DFT results

r2SCAN+rVV10 with HSE06 band edges gives Hg on Mg's site in MgHg2S3 in Imm2 (remark: further charges may be stable) a (+2/0) level relative to the valence band maximum of 0.09 eV and a (+2/0) level's depth below the conduction band minimum of 1.45 eV. r2SCAN+rVV10 with HSE06 band edges predicts that Nd vacancy in TlNdS2 in R-3m (remark: further charges may be stable; 4f levels left out) has a (+1/−2) level relative to the valence band maximum of 0.04 eV, a (+1/−2) level's depth below the conduction band minimum of 2.12 eV, a (−2/−3) level relative to the valence band maximum of 0.09 eV and a (−2/−3) level's depth below the conduction band minimum of 2.07 eV.